Computed values

MS2 run on Si2Ge5C (space group P3m1) finished: D(E) averaged from about 0.4 eV below to about 0.4 eV above EF = 0.086 states/eV per atom
r2SCAN+D3(BJ) run on (010) ZnBi surface (space group Pbca, #61), thickness t = 7.9 Å finished: ionisation energy = 4.41 eV
DFT-PBE run on Au3NbSe3S (space group R3m) finished: effective mass of electrons = 0.21 mₑ
HSE06@PBE run on CdHgBe2S4 (space group P3m1, #156) finished: calculated smallest direct gap = 1.896 eV